Formula; Symmetry; System; Method; Result
tetragonal Ag3Y2; I4/mmm; on the lattice of Sc2Ag3; r²SCAN+D3(BJ)-ATM; N(E) within ~0.2 eV of E_F 0.571 states/eV per atom
cubic In6Zr; Fm-3m; -; hybrid DFT (HSE06); N(E) within ~0.2 eV of E_F 0.442 states/eV per atom
FePdCu2; P4mm; -2% uniaxial strain along [100]; MGGAC; "N(E) within ~0.2 eV of E_F 0.510 states/eV per atom; average Fermi velocity 4.945 10⁵ m/s; electron spin polarization in an energy window around E_F -42.26 %; maximum atom-resolved spin moment 3.173 μB"
orthorhombic NbSnGe2; Pmc2_1; -; DFT (r2SCAN); N(E) within ~0.2 eV of E_F 0.254 states/eV per atom
orthorhombic Ti3SiGe4; Amm2; on the lattice of Sn3SiGe4; DFT (PBEsol); N(E) within ~0.2 eV of E_F 0.869 states/eV per atom
tetragonal AgRu4Nb3; I4/mmm; on the lattice of Nb3Ru4Cu; r²SCAN+SOC; N(E) within ~0.2 eV of E_F 0.331 states/eV per atom
tetragonal Ga4V2Ag; I4/mmm; -; r²SCAN+rVV10; N(E) within ~0.2 eV of E_F 0.489 states/eV per atom
TiIrCoAl; F-43m; on the lattice of HfIrCoAl; r²SCAN-L; "N(E) within ~0.2 eV of E_F 0.329 states/eV per atom; average Fermi velocity 3.920 10⁵ m/s; electron spin polarization in an energy window around E_F 98.97 %; maximum atom-resolved spin moment 1.234 μB"
cubic PdCo3C; Pm-3m; -; N12; "N(E) within ~0.2 eV of E_F 1.144 states/eV per atom; electron spin polarization in an energy window around E_F -61.20 %; maximum atom-resolved spin moment 0.947 μB"
tetragonal Rh2FeSb; I4/mmm; -; HSE12s; "N(E) within ~0.2 eV of E_F 0.231 states/eV per atom; electron spin polarization in an energy window around E_F 7.62 %; maximum atom-resolved spin moment 3.526 μB"
tetragonal YC2; -; -2% uniaxial strain along [110]; N12; "N(E) within ~0.2 eV of E_F 0.255 states/eV per atom; average Fermi velocity 9.222 10⁵ m/s; total energy per atom referenced to zero strain 4.158 meV per atom; stress along the uniaxial loading direction (positive for tension) -4.645 GPa"
tetragonal In5Cu; P4/mmm; on the lattice of AuIn5; DFT-LDA; N(E) within ~0.2 eV of E_F 0.434 states/eV per atom
tetragonal Al4Co; I4/mmm; +3.38% shear strain between [110] and [001]; hybrid DFT (HSE06); N(E) within ~0.2 eV of E_F 0.313 states/eV per atom
trigonal ordered Sn0.25Ge0.75; P3m1; -2% uniaxial strain along [11-20]; DFT (r2SCAN); "N(E) within ~0.2 eV of E_F 0.052 states/eV per atom; total energy per atom referenced to zero strain 3.744 meV per atom; stress along the uniaxial loading direction (positive for tension) -2.195 GPa"
monoclinic ordered Sr0.5Ca0.5N2; C2; -1% uniaxial strain along [010]; hybrid DFT (HSE06); "N(E) within ~0.2 eV of E_F 0.367 states/eV per atom; total energy per atom referenced to zero strain 0.290 meV per atom; stress along the uniaxial loading direction (positive for tension) -0.638 GPa"
trigonal Zr3SSeTe4; P3m1; +1% biaxial strain in the (0001) plane; hybrid DFT (HSE06); N(E) within ~0.2 eV of E_F 0.089 states/eV per atom